First-principles data

When the recoil ejection of ZnF from the surface of amorphous InGaZnO4 slab, bare before O was replaced by 2 F at 7.7 per nm² (kick along the outward normal to the group ZnF as a whole with ligands that it shared with its neighbours, which has 1 Zn-O, 3 Zn-F and 1 F-Ga bonds to the surface and whose Zn lies 1.01 Å below the highest atom, 1.16 nm² cell at 0 K) is calculated with r²SCAN molecular dynamics (remark: not checked against measurements; a learned potential made the glass), the outward kinetic energy left to the ZnF2 once it has escaped (estimated after a recoil of 7.729 eV) is 0.78 eV and the outward kinetic energy left to the ZnF2 once it has escaped (estimated after a recoil of 12.72 eV) is 5.22 eV.